Q: What does r2SCAN+rVV10 give for a neutral Fe-on-Co antisite in ZrFeCo4 (F-43m) (24-site supercell)?
A: The average DOS within approximately ±0.4 eV of the Fermi level is 0.894 states/eV per atom, the spin polarization ratio near the Fermi energy is -56.76 %, the net spin magnetization integrated over the cell is 35.2 μ_B and the max. atomic spin moment ms is 3.091 μ_B.

Q: What does TASK give for the (001) surface of Nb4SnSe8 (F-43m) (15.8 Å film)?
A: The E_vac − EF is 4.34 eV.

Task: estimate the optB88-vdW result for a neutral In-on-Bi antisite (next to 8 Bi and 4 Ca) in Ca2InBi5 (I4/mmm) (32-atom cell, from the pure elements) (remark: doubtful: it includes the strain energy of another functional's geometry).
Answer: energy of formation -0.11 eV

Q: What does r2SCAN give for a (11-20)-oriented surface of Sr2Ca4La (P3m1) (thickness t = 9.7 Å)?
A: The surface energy γ is 0.50 J/m2.

Q: What does MACE-MPA-0 (machine-learned potential) give for TaNbMo2P4 (P3m1)?
A: The bulk modulus is 218 GPa.

Q: What does optB86b-vdW give for an Ag substitutional on Au in Y5Ru2Au (Fmmm) (1 out of 4)?
A: The average DOS within approximately ±0.4 eV of the Fermi level is 0.817 states/eV per atom.

Task: estimate the PET-OMat-S (machine-learned potential) result for MgSc2B6 (P6/mmm).
Answer: formation enthalpy -0.60 eV per atom

Q: What does HSE06 give for a (110)-oriented surface of Ti2FePtSb2 (I-42d) (thickness t = 8.5 Å)?
A: The calculated Eg is 0.76 eV.

Q: What does MACE-MPA-0+D3(BJ) (machine-learned potential) give for Zn substituting for Cd in CdF2 (P42/mnm) (1 in 8)?
A: The substitution energy E_sub is -0.22 eV.

Q: What does PBEsol give for BaAg2VSe2S2 (C2)?
A: The formation enthalpy is -0.79 eV per atom.

Q: What does vdW-DF-cx give for a film, in (100) orientation, of Rb2CdF2Cl2 (around 9 Å in thickness, indices relative to the ordered structure's axes, outermost Cd exchanged for Hg)?
A: The electron affinity is 2.20 eV.

Task: estimate the MACE-MPA-0+D3(BJ) (machine-learned potential) result for InAl4PSb4 (I-4).
Answer: C44 35.19 GPa, VRH Poisson's ratio 0.312, empirical Vickers hardness estimate 3.843 GPa, polycrystalline longitudinal elastic wave velocity vl 4.575 km/s, S-wave velocity of the polycrystalline material 2.390 km/s and Debye temperature from elastic constants 263.4 K

Q: What does r2SCAN+D3(BJ) give for an isolated sheet of As2O3 (C2) (3-layer)?
A: The average electron effective mass is 1.42 m₀.

Q: What does PBEsol+DMFT give for RbMnSe2 (I-4m2)?
A: The largest screened d-shell local moment in the paramagnetic phase is 3.742 μ_B and the maximum short-time (τ = 0) d-shell moment is 3.915 μ_B.

Task: estimate the r2SCAN result for the (001) surface of La4Ag2O (I4/mmm) (15.1 Å film).
Answer: surface energy γ 0.73 J/m2

Task: estimate the PET-MAD-S 1.6 (machine-learned potential) result for a (100)-oriented surface of RbLiCl2 (P4/nmm) (thickness t = 4.7 Å).
Answer: surface energy γ 0.21 J/m2